First-principles data

r2SCAN+rVV10 gives the etch step *TiF2 + HF(g) → *TiF2-F + H (on 1 O) (HF splitting its H-F bond; once the site has reacted with 2 HF) on bare TiO2-terminated tetragonal SrTiO3(001) (1.21 nm² slab cell) (remark: other bonds change too; the product isn't quite the equation's; the reference surface relaxed to a lower form) a zero-point correction to the reaction energy (from the separated reactants to the product) of 0.11 eV.

r2SCAN+rVV10 gives one Ar atom in a-SiO2 (transition state with closest guest–host pair Ar···O at 2.78 Å, in one cell's bottleneck, bounded by a ring of 9 Si plus 9 O and centred 2.57 Å from the nearest atom of the glass without the guest) (remark: a learned potential made the glass) a Bader charge of Ar of 0.00 e, a largest displacement of an atom of the glass of 0.28 Å and a strain energy of the glass of 0.11 eV.

r2SCAN gives cubic indium phosphide (InP) in F-43m, no. 216 (under [100] uniaxial compressive stress) a true compressive stress (at 12% compressive strain) of 5.12 GPa, a true compressive stress (at 14% compressive strain) of 5.61 GPa, a true compressive stress (at 16% compressive strain) of 6.01 GPa, a true compressive stress (at 18% compressive strain) of 6.39 GPa, a true compressive stress (at 20% compressive strain) of 6.69 GPa and a true compressive stress (at 22% compressive strain) of 6.93 GPa.

PBE0-D3(BJ)//ωB97X-D3(BJ) predicts that gas-phase dissociative attachment (e + CF3CH=CHF → H + CF3CCHF⁻) (parent molecule: (E)-1,3,3,3-tetrafluoropropene) (remark: not checked against measurements) has a thermochemical threshold energy at 0 K of 2.33 eV.

r2SCAN+rVV10 gives single Y atom on freestanding pristine monolayer 1H-MoSe2 (at the saddle point for penetration through the sheet) a distance from the sheet's mid-plane of 1.03 Å, a Bader charge of Y of 1.64 e, a Hirshfeld moment of Y of 0.13 μB, a net spin moment of 1 μB, a shortest Y-Se distance of 2.51 Å and a shortest Y-Mo distance of 2.73 Å.

transition-state theory on ωB97M-V//r2SCAN+rVV10 gives the reaction SiH2CH3* → SiH* + CH4(g) (elimination from an adsorbed fragment; the group's CH3 leaves with one of its own H atoms) at the two atoms of one dimer (Si-SiH2CH3 and Si-H) on otherwise hydrogen-covered silicon (001)-(2×1) surface (in-plane supercell area 2.36 nm²) (remark: not checked against measurements) a log10 of the rate constant of crossing the barrier in s⁻¹ (400 °C) of -8.2, a log10 of the rate constant of crossing the barrier in s⁻¹ (600 °C) of -3.2, a log10 of the rate constant of crossing the barrier in s⁻¹ (800 °C) of -0.1 and a log10 of the rate constant of crossing the barrier in s⁻¹ (1000 °C) of 2.1.

r2SCAN gives a single Si adatom on the Lu-terminated surface of the CrB-type LuSi(010) slab (unreconstructed surface, lowest-energy termination) (remark: not checked against measurements; this ideal face wouldn't be stable in equilibrium) a Vineyard attempt frequency (along [001]) of 6.1 THz and a magnitude of the saddle's imaginary frequency (along [001]) of 1.7 THz.

RPBE predicts that the Σ85 (11 7 0)[001] symmetric tilt grain boundary in bcc Mo (remark: the same calculation in r2SCAN missed its lab check) has a grain boundary energy of 1.813 J/m².

PBEsol gives antipolar Pbca-ZrO2 with 3.12% of the host cations replaced by strontium and 1.56% of the oxygen sites left vacant to compensate (epitaxially strained to the (001) plane of the polar phase at +2% biaxial strain, in its own lowest-energy orientation, single Zr31SrO63 SQS) (remark: not checked against measurements) an energy relative to the polar Pca21 film of -21.8 meV per formula unit.

CCSD(T)//PBE0-D3(BJ) predicts that the gas-phase reaction AlMe2(NiPr2) → AlMe2(NHiPr) + propene (remark: not checked against measurements) has an activation enthalpy at 298 K (one step) of 281.9 kJ/mol.

optB88-vdW//r2SCAN+rVV10 predicts that the reaction HfCl4 → HfCl4* (between the inhibitors) at a full inhibitor layer of aniline (bound by aniline + OH* → C6H6N* + H2O; 3.6 per nm²) on wurtzite-structure (B4) CoO(0001) with 5.7 bridging OH per nm², standing in for the native oxide of cobalt (in-plane cell area 1.40 nm²) (remark: not checked against measurements; this method nearly closes the oxide's gap) has a reaction energy (from the separated reactants to the adsorbed products) of -2.28 eV.

r2SCAN-D4//ωB97X-D3(BJ) predicts that the gas-phase DI channel e⁻ + ReI5 → 2e⁻ + ReI4⁺ + I (remark: not checked against measurements) has a thermochemical threshold energy at 0 K of 8.65 eV.

HSE06-D3(BJ)//r2SCAN+rVV10 gives the reaction OH* + EtOH → OEt* + H2O (EtOH = ethanol) on hydroxylated m-ZrO2(-111) slab carrying 4.5 bridging OH per nm² (in-plane cell area 1.33 nm²) (remark: not checked against measurements) a reaction energy (from the separated reactants to the adsorbed products) of -1.46 eV, a reaction energy (from the separated reactants to the separated products) of -0.19 eV and a desorption energy of the gaseous product of 1.27 eV.

transition-state theory on HSE06-D3(BJ)//r2SCAN+rVV10 predicts that the reaction Mo(C6H6)2 → Mo(C6H6)* + C6H6 on β-Si3N4(0001) with 6.0 OH and 6.0 NH per nm² (1.50 nm² cell, gas at 10 Pa) (remark: r2SCAN+rVV10 missed its lab check on sticking probabilities; a lower path may exist; an upper limit; from a constrained structure, not a true saddle; the slab has a lower form; with estimated vibrations) has a log10 of the rate constant of the reaction from the adsorbed state in s⁻¹ (250 °C) of -14.8.

r2SCAN+rVV10 predicts that Nb adatom on suspended graphene with a 5-7 tilt grain boundary (misorientation angle 21.8°) (at its adsorption site) has a Bader charge of Nb of 1.31 e and a shortest Nb-C distance of 2.26 Å.

HSE06 ΔSCF on r2SCAN+rVV10 geometries predicts that a surface Ge atom (bonded to 3 Si, and to Si of the adsorbate; 0.4 Å below the adsorbate-free surface's top heavy atom) beside reacted SiMe2(NMe2)2 (split into C4H12NSi (on Ge and Si) and C2H6N (on Si)) on bare Si0.5Ge0.5(100) in the p(2×2) buckled-dimer reconstruction (surface concentration Γ = 0.82 nm⁻²) (remark: its lab check passed, but had no case like this; one random arrangement of the alloy; a 3p hole stands in for the 3d one; other products may be lower) has a core-level Ge 3d5/2 binding energy (from the vacuum level of the adsorbate-free surface, calibrated to one measured line) of 34.10 eV and a core-level Ge 3d5/2 binding-energy shift (relative to the substrate's own line) of 0.16 eV.

r2SCAN gives H interstitial defect in a low-density amorphous InGaZnO4 network (4.75 g cm⁻³) (charge +1, hydroxyl configuration, O coordinated to Ga at 1.84 Å and Zn at 1.93 Å, second-nearest O to H at 2.21 Å) (remark: a learned potential made the glass; this method's wavenumbers just missed their lab check) a harmonic O-H stretch wavenumber of 3578 cm-1, a O-H bond length of 0.975 Å and a Bader charge of H of 0.62 e.

rev-vdW-DF2 gives CCCC on the (10-15) surface of ruthenium a net Bader charge on the adsorbate of -1.50 e, a work function change on adsorption (one adsorbate per 1.35 nm²) of 0.13 eV and a highest harmonic wavenumber of the adsorbate of 1139 cm-1.

LAK ΔSCF on r2SCAN geometries predicts that an O atom (of a hydroxyl; neighbours Zn at 1.99 Å (which has 4 O), Ga at 2.10 Å (5 O); H at 0.981 Å; 0.98 Å from the defect) at interstitial H (charge -1; as a hydroxyl; nearest metals Zn at 2.3 Å, Ga at 2.4 Å, Ga at 2.4 Å, In at 2.8 Å and In at 3.2 Å) in amorphous indium gallium zinc oxide with an atomic ratio of In:Ga:Zn = 1:3:2 (remark: a learned potential made the glass; metals trap two of the electrons, and in HSE06 such forms are almost never as stable as charge +1; includes a lasting rearrangement of the glass; without the cell's charged background, about 0.2 eV higher per unit of positive charge) has a core-level O 1s binding-energy shift (relative to its element's mean in the defect-free film) of 1.40 eV.

HSE06 gives Ga-site Tc in GaN (gallium(III) nitride) (net spin 1 μB at charge +1 and 0 μB at charge 0) (remark: such barriers missed their lab check, and real ones can be far lower) a classical capture barrier from the configuration-coordinate curves (electron capture at charge +1) of 0.07 eV, a Marcus capture barrier (electron capture at charge +1) of 0.06 eV and a Marcus capture barrier (hole capture at charge 0) of 1.77 eV.

scalar-relativistic PBE0 predicts that an isolated neutral Nb–Tl atom pair (most stable electronic state found, E = 0 for the dissociated atoms) (remark: not checked against measurements) has an interaction energy (0.8 Å apart) of 732.7 eV, an interaction energy (0.9 Å apart) of 446.9 eV and an interaction energy (1 Å apart) of 280.7 eV.

r2SCAN+rVV10 predicts that the reaction Na-O + H2O → Na-OH + H-O of one molecule with one Na-O bond in a-Na2Si2O5 (for the bond with the lowest-energy transition state found) (remark: barely checked against measurements; a learned potential made the glass; probably about 0.2 eV too low, to judge by coupled cluster on molecules; the search is unsure in glasses with a metal; not counting bonds whose product is barely a minimum) has an activation barrier (from the molecule's lowest state beside the bond) of 0.53 eV.

HSE06 predicts that a Pb substitutional on Zn (Pb(Zn)) in inverse spinel Zn2SnO4 in P4122, no. 91 (substitutional on Wyckoff letter c (multiplicity 4), oxygen coordination number 4, mean neighbour distance 1.99 Å) has an emission width at 300 K (electron capture at charge +2) of 0.64 eV.

r2SCAN with HSE06 band edges predicts that Ta at an interstitial site (Ta(i)) in aluminum nitride (AlN) (remark: a lower state may be missing; an unsure finite-size correction; such peaks were too low in GaN) has an emission peak if radiative (hole capture at charge +2) of 2.38 eV.